Simulation summary

According to GGA-PBE, rhombohedral AgHTa2O6 (R3, No. 146) has a formation energy of -1.89 eV/atom. According to GFN1-xTB (tight binding), trigonal Al6P5N (P31m, No. 157) (biaxial ε_∥ = +2.4%, (0001) plane) has an energy relative to the unstrained cell of 10.63 meV/atom and a mean in-plane stress, positive in tension of 3.397 GPa. At the GGA-PBEsol level, tetragonal ordered AlSb0.8As0.2 (I-4, No. 82) (remark: doubtful) shows a mean electron effective mass of 0.34 m_e. At the GLLB-SC level, high quartz (SiO2) (biaxial ε_∥ = -3%, (10-10) plane) shows a mean electron effective mass of 0.57 m_e. As measured, SiO2 (amorphous) has an electron mass of 0.5 m_e (film, tunnelling effective mass, thermally grown thin oxide, Fowler-Nordheim tunnelling). At the GGA-PBEsol level, tetragonal Ba2InVO6 (P4/mmm, No. 123) shows an elastic constant C33 of 233.8 GPa, an elastic constant C44 of 78.05 GPa, a Poisson's ratio (Hill average) of 0.256, a longitudinal speed of sound in a polycrystal of 6.131 km/s, a transverse speed of sound in a polycrystal of 3.511 km/s and an elastic Debye temperature of 488.9 K. According to GGA-PBEsol, PtGe4Se3Te2 (R3m) has a volume of 21.9 Å³/atom. At the GGA-PBEsol level, monoclinic CdZn3SO3 (Pm, No. 6) (biaxially strained by +1.5% in the (001) plane, cell otherwise fixed) shows a mean distance to the nearest neighbour of 2.042 Å, a shortest distance from Cd to its first shell of neighbours of 2.186 Å and a longest distance from Cd to its first shell of neighbours of 2.572 Å. According to GGA-PBE, rhombohedral MgZnTi2O6 (R3, No. 146) (biaxial ε_∥ = -0.5%, (0001) plane) has a volume of 10.5 Å³/atom. At the mBJ level, 15R-ZnS (+2.25% shear deformation between [1-100] and [0001]) shows a computed band gap of 3.79 eV. Experimentally, unstrained ZnS (zincblende, F-43m) has a band gap of 3.66 eV (300 K, direct). According to GFN1-xTB (tight binding), trigonal SnSi2Ge3 (P3m1, No. 156) (remark: without LO-TO splitting) has a highest zone-center phonon frequency of 350 cm-1. According to MACE-MPA-0 (machine-learned potential), KBiHf2O6 (Amm2) (started as Amm2) has a volume of 14.5 Å³/atom. At the GGA-PBE level, trigonal Te (P3_121, No. 152) (biaxially strained by +2% in the (0001) plane, cell otherwise fixed) shows a mean distance to the nearest neighbour of 2.879 Å, a shortest distance from Te to its first shell of neighbours of 2.879 Å and a longest distance from Te to its first shell of neighbours of 3.585 Å.